formula  symmetry  case  theory  remark  result  expt.
SiGe  Ama2, no. 40  neutral Si monovacancy (next to 1 Ge and 3 Si), 32-atom host supercell  r2SCAN  doubtful: a label or description may not fit the structure that was computed  computed electronic gap between occupied and empty levels 0.000 eV  -
GaAl6P7  Cm  neutral Al vacancy (site 5 of 6), 42-atom cell  r2SCAN  -  total spin magnetic moment of the cell 3 μB; max. atomic spin moment ms 0.331 μB  -
15R-silicon carbide  -  -  HSE03  -  computed largest spacing between adjacent energy levels near the Fermi level 2.650 eV; computed electronic gap between occupied and empty levels 2.650 eV  band gap 3.0 eV (15R, indirect)
bcc Fe  Im-3m  -  WC  -  net magnetic moment μ 2.16 μ_B/atom  saturation moment per atom 2.216 μB (near 0 K)
(11-20) InBNSb surface  R3m, no. 160  slab thickness = 7.2 Å  PBEsol  -  workfunction 4.45 eV  -
InVC2  P6_3mc, no. 186  -  PBEsol  -  me* 0.78 m0  -
Hf2NbTi2C5  Imm2, no. 44  -  SCAN  -  DOS near EF (about ±0.4 eV) 0.196 states/eV per atom  -
InAlPSb  R3m  neutral Sb vacancy, 28-atom cell  PBE  -  mean outward displacement of first-shell atoms from the defect site -0.160 Å; displacement d_max of the most displaced host atom 1.215 Å  -
YSc2InN4  I-4m2  (100) surface, 11.6 Å film  revTPSS  -  computed bandgap energy 1.10 eV  -
(100) SnPb2Ge3 surface  I-4m2, no. 119  slab thickness = 9.0 Å  PBE  doubtful  DOS near EF (about ±0.2 eV) 0.175 states/eV per atom  -
Al2AsSb  F-43m  Si substituting for As, 25% Si  LDA  -  computed largest spacing between adjacent energy levels near the Fermi level 0.440 eV; computed electronic gap between occupied and empty levels 0.000 eV  -
Ga2AlP2As  P3m1, no. 156  Se dopant on an As site, 1 out of 4  PBE  -  substitution energy E_sub 0.37 eV  -